Calculated properties

Crystal  Symmetry  Case  Method  Remark  Result
Sr₃Cd₂P₄  C2/m, no. 12  Si replacing P (8-fold site), 1 of 16 replaced  r2SCAN  doubtful: the moment doesn't fit the electron count, so bands are partly filled on this k-mesh  computed energy gap between occupied and unoccupied states 0.000 eV
rhombohedral LiNbO₃  R3c, no. 161  Ca replacing Nb, 1 of 8 replaced  DD-RSH-CAM  -  computed energy gap between occupied and unoccupied states 4.066 eV; net spin magnetization integrated over the cell 3 μ_B; max. atomic spin moment ms 0.758 μ_B